First-principles data

Calculations on ZrSnS4 (No. 10) with PBE+D3(BJ) yield a unit-cell edge length a of 5.748 Å, a b of 3.640 Å, a c-axis length of 6.401 Å, a density of 4.195 g/cm3, an average nearest-neighbor distance ⟨dNN⟩ of 2.556 Å and a mean separation ⟨d⟩ between tin and its 6 closest neighbors of 2.585 Å.

With PBE+D3(BJ), we obtain for a 2D sheet of WVS3Te (No. 31) (layer count 1) (remark: doubtful) a WF of 5.72 eV.

Calculations on N on the C site (site 1 of 5) in Hf3Ta3BC5 (No. 1) (1/15 substitution) with r2SCAN (remark: doubtful: it includes the strain energy of another functional's geometry) yield a substitutional energy of -1.25 eV.

Calculations on a neutral missing O atom (site 3 of 3) in Ruddlesden–Popper Sr3Ti2O7 (No. 139) (24-atom host supercell) with PBE yield a greatest distance moved by any host atom of 0.166 Å.

Calculations on a (110) slab of titanium hydride (TiH2) (t ≈ 8 Å, outermost Ti atoms replaced with Lu) with r2SCAN yield a N(E) within ~0.2 eV of EF of 0.384 states/eV per atom.

With r2SCAN, we obtain for a (110)-oriented NiRu surface (No. 123) (film thickness 5.4 Å) a WF of 4.80 eV.

Calculations on a 2D sheet of MoSeTe (No. 164) (4 ML) with PBE+D3(BJ) yield a VBM depth below vacuum of 4.82 eV.

With LDA, we obtain for the (001) surface of β-FeB (Pnma) (5.9 Å film) (remark: doubtful: it includes the strain energy of another functional's geometry) a surface energy γ of 3.65 J/m².